Calculated properties

Formula	Symmetry	Case	Theory	Remark	Lowest stable charge state q [e]
cubic calcium fluoride	-	Rh substitutional on Ca	hybrid DFT (HSE06)	a further charge may be stable	-3
luzonite Ga0.75Al0.25As	-	Ta substitutional on Al, alloy with an ordered atomic arrangement	hybrid DFT (HSE06)	-	0.00
wurtzite beryllium oxide	-	Re substitutional on Be	r2SCAN with HSE06 band edges	a further charge may be stable	-5
cubic ordered Ga0.75Al0.25P	P-43m, cubic	Re substitutional on Al, alloy with an ordered atomic arrangement	DD-RSH-CAM	-	-1
cubic ordered Ga0.875Al0.125As	F-43m, cubic	Ni substitutional on Ga, ordered-alloy cell, site 4a, As coordination number 4, mean interatomic distance to these As atoms 2.46 Å	hybrid DFT (HSE06)	a charge may not be stable; this method missed its lab check	-2
GaAl3P4	P-43m	Rh on Ga's site, an ordered alloy	r2SCAN with HSE06 band edges	-	-1
ferroelectric orthorhombic hafnium oxide	-	P interstitial defect	DD-RSH-CAM	a lower state may be missing; the guest may have taken a host atom's site; this method missed its lab check	-3
triclinic ordered GeSe0.75S0.25	P-1, triclinic	Co interstitial defect, alloy with an ordered atomic arrangement	hybrid DFT (HSE06)	a lower state may be missing; this method missed its lab check	-1